DFT results

r²SCAN predicts that ScTiCu$_4$Ga$_2$ (space group P4/mmm, No. 123) has a reflectance at 589 nm of 62.95 %, a refractive index at 589 nm of 2.547, an extinction coefficient at 589 nm of 3.862, a refractive index at 193 nm of 1.285 and an extinction coefficient at 193 nm of 2.529.
r²SCAN predicts that Zr$_2$OF$_5$ (space group I4/mmm, No. 139) has a reflectance at 589 nm of 0.728 %, a refractive index at 589 nm of 1.063, an extinction coefficient at 589 nm of 0.165, a refractive index at 193 nm of 1.817 and an extinction coefficient at 193 nm of 0.449.
PBEsol predicts that AuCd-type MoIr has a reflectance at 589 nm of 58.28 % and a refractive index at 193 nm of 1.095.
PBEsol predicts that PtCo8 (space group I4/mmm) has a reflectance at 589 nm of 67.90 %, a refractive index at 589 nm of 2.926, an extinction coefficient at 589 nm of 4.588, a refractive index at 193 nm of 1.263 and an extinction coefficient at 193 nm of 1.941.
PBEsol predicts that Ba$_3$SrNi$_2$Bi$_2$O$_{12}$ (space group P-4m2, No. 115) has a reflectance at 589 nm of 45.58 %, a refractive index at 589 nm of 1.206, an extinction coefficient at 589 nm of 1.999, a refractive index at 193 nm of 2.332 and an extinction coefficient at 193 nm of 0.613.
MS-PBEl gives MnIn$_{12}$ (space group Im-3, No. 204) a reflectance at 589 nm of 85.84 %, a refractive index at 589 nm of 1.471, an extinction coefficient at 589 nm of 5.954, a refractive index at 193 nm of 0.198 and an extinction coefficient at 193 nm of 1.840.
DD-RSH-CAM gives PICl$_6$ (space group P-42$_1$m, No. 113) a reflectance at 589 nm of 7.997 %, a refractive index at 589 nm of 1.788, an extinction coefficient at 589 nm of 0.000, a refractive index at 193 nm of 2.595 and an extinction coefficient at 193 nm of 0.121.
r²SCAN predicts that In$_5$BAs$_6$ (space group Pm, No. 6) (+1% (001) biaxial strain) has a reflectance at 589 nm of 37.16 %, a refractive index at 589 nm of 3.763, an extinction coefficient at 589 nm of 1.127, a refractive index at 193 nm of 1.232 and an extinction coefficient at 193 nm of 2.461.
SOGGA gives Pb$_2$HfNbSe$_6$ (space group P4/mmm, No. 123) a reflectance at 589 nm of 47.27 %, a refractive index at 589 nm of 2.923, an extinction coefficient at 589 nm of 2.604, a refractive index at 193 nm of 1.335 and an extinction coefficient at 193 nm of 1.584.
r²SCAN gives Ru$_2$AgCu$_5$ (space group P3m1, No. 156) (+1.5% [0001] uniaxial strain) a reflectance at 589 nm of 67.83 %, a refractive index at 589 nm of 2.486, an extinction coefficient at 589 nm of 4.331, a refractive index at 193 nm of 0.968 and an extinction coefficient at 193 nm of 1.883.
HSE06+BSE predicts that high-pressure clinoenstatite (MgSiO$_3$) (-1% (100) biaxial strain) has a reflectance at 589 nm of 7.569 % and a refractive index at 589 nm of 1.759. As measured, unstrained MgSiO3 (clinoenstatite) has a refractive index of 1.66 (at 589 nm, single listed index).
r²SCAN gives Nb$_4$LiAlC$_2$ (space group P-6m2, No. 187) a reflectance at 589 nm of 43.04 %, a refractive index at 589 nm of 2.791, an extinction coefficient at 589 nm of 2.286, a refractive index at 193 nm of 1.767 and an extinction coefficient at 193 nm of 1.980.
PBEsol gives ZnO (space group P3m1, No. 156) a reflectance at 589 nm of 13.99 %, a refractive index at 589 nm of 2.108, an extinction coefficient at 589 nm of 0.380, a refractive index at 193 nm of 2.089, an extinction coefficient at 193 nm of 0.643 and an onset of strong absorption (10 per μm) of 2.346 eV. In experiments on ZnO (zincite, P63mc), the refractive index is 2.008 (at 589 nm).
PBEsol predicts that Mg$_2$Hg$_2$Zn$_3$CuS$_8$ (space group Pm, No. 6) has a reflectance at 589 nm of 18.38 %, a refractive index at 589 nm of 2.471, an extinction coefficient at 589 nm of 0.249, a refractive index at 193 nm of 2.515 and an extinction coefficient at 193 nm of 1.850.
r2SCAN+D3(BJ) gives GeSnS$_2$Te$_2$ (space group P-3m1, No. 164) a reflectance at 589 nm of 34.82 %, a refractive index at 589 nm of 2.997, an extinction coefficient at 589 nm of 1.555, a refractive index at 193 nm of 1.336 and an extinction coefficient at 193 nm of 2.278.
r²SCAN predicts that Ti$_2$Co$_4$GeAl (space group P4/mmm, No. 123) has a reflectance at 589 nm of 52.49 %, a refractive index at 589 nm of 5.249, an extinction coefficient at 589 nm of 2.267, a refractive index at 193 nm of 1.605 and an extinction coefficient at 193 nm of 2.111.
PBEsol gives Ga$_6$N$_3$P$_2$As (space group Pmm2, No. 25) a reflectance at 589 nm of 30.23 %, a refractive index at 589 nm of 3.399, an extinction coefficient at 589 nm of 0.371, a refractive index at 193 nm of 2.006 and an extinction coefficient at 193 nm of 2.583.
r²SCAN gives PtNi$_3$SiGe (space group P-6m2, No. 187) (in the CoNi$_3$SiGe lattice) a reflectance at 589 nm of 51.29 %, a refractive index at 589 nm of 2.374, an extinction coefficient at 589 nm of 2.848, a refractive index at 193 nm of 2.102 and an extinction coefficient at 193 nm of 1.840.
PBEsol predicts that HfZr$_2$PtAu$_2$Al$_3$ (space group Amm2, No. 38) has a reflectance at 589 nm of 51.31 %, a refractive index at 589 nm of 3.357, an extinction coefficient at 589 nm of 2.932, a refractive index at 193 nm of 1.756 and an extinction coefficient at 193 nm of 2.232.
vdW-DF2 gives stannite Cu2HgSnSe4 (space group I-42m) a reflectance at 589 nm of 30.10 %, a refractive index at 589 nm of 2.813, an extinction coefficient at 589 nm of 1.248, a refractive index at 193 nm of 1.837 and an extinction coefficient at 193 nm of 1.980.
AM05 predicts that Ta$_2$MoWCo$_8$ (space group P-4m2, No. 115) has a reflectance at 589 nm of 59.75 %, a refractive index at 589 nm of 2.716, an extinction coefficient at 589 nm of 3.631, a refractive index at 193 nm of 1.164 and an extinction coefficient at 193 nm of 2.557.
EV93 predicts that antiperovskite Sr$_3$SnO (space group Pm-3m, No. 221) (-3% (001) biaxial strain) has a reflectance at 589 nm of 35.38 %, a refractive index at 589 nm of 3.227, an extinction coefficient at 589 nm of 1.452, a refractive index at 193 nm of 0.966 and an extinction coefficient at 193 nm of 1.390.
HSE06 gives CsInBiH (space group P3m1, No. 156) (-2% (0001) biaxial strain) a reflectance at 589 nm of 24.51 %, a refractive index at 589 nm of 2.880, an extinction coefficient at 589 nm of 0.454, a refractive index at 193 nm of 1.184 and an extinction coefficient at 193 nm of 1.786.
PBEsol predicts that AuZn5 (space group Cmmm) has a reflectance at 589 nm of 85.05 %, a refractive index at 589 nm of 1.294, an extinction coefficient at 589 nm of 5.418 and an extinction coefficient at 193 nm of 1.852.
PBEsol gives Mn$_4$GaC$_2$As (space group P-6m2, No. 187) a reflectance at 589 nm of 51.93 %, a refractive index at 589 nm of 3.656, a refractive index at 193 nm of 1.505 and an extinction coefficient at 193 nm of 2.639.
r²SCAN gives L12 Pd$_3$Sn (+1.5% (111) biaxial strain) a reflectance at 589 nm of 68.85 %, a refractive index at 589 nm of 2.951, an extinction coefficient at 589 nm of 4.721, a refractive index at 193 nm of 1.395 and an extinction coefficient at 193 nm of 1.743.
LDA gives Nb$_4$GaC$_2$P (space group P-6m2, No. 187) a reflectance at 589 nm of 51.34 %, a refractive index at 589 nm of 3.819, an extinction coefficient at 589 nm of 2.858, a refractive index at 193 nm of 2.108 and an extinction coefficient at 193 nm of 2.599.
LDA predicts that Nb$_3$MoC$_2$N$_2$ (space group P3m1, No. 156) has a reflectance at 589 nm of 49.20 %, a refractive index at 589 nm of 4.304, an extinction coefficient at 589 nm of 2.399, a refractive index at 193 nm of 2.136 and an extinction coefficient at 193 nm of 2.471.
PBEsol predicts that PdIn (space group Pm-3m, No. 221) has a reflectance at 589 nm of 48.54 %, a refractive index at 589 nm of 1.774, an extinction coefficient at 589 nm of 2.469, a refractive index at 193 nm of 1.460 and an extinction coefficient at 193 nm of 2.264.
r²SCAN predicts that HfMn$_3$Ga$_8$ (space group P3m1, No. 156) (external pressure of 1.5 GPa) has a reflectance at 589 nm of 65.38 %, a refractive index at 589 nm of 3.589, an extinction coefficient at 589 nm of 4.517, a refractive index at 193 nm of 0.882 and an extinction coefficient at 193 nm of 2.699.
r²SCAN predicts that Lu$_3$NiAl$_3$Ge$_2$ (space group P-62m, No. 189) (in the Y$_3$NiAl$_3$Ge$_2$ lattice) has a reflectance at 589 nm of 48.62 %, a refractive index at 589 nm of 3.706, an extinction coefficient at 589 nm of 2.590, a refractive index at 193 nm of 1.076 and an extinction coefficient at 193 nm of 2.157.
PBEsol predicts that KRuBi2O6 (space group R3) has a reflectance at 589 nm of 19.87 %, a refractive index at 589 nm of 2.144, a refractive index at 193 nm of 1.670 and an extinction coefficient at 193 nm of 1.721.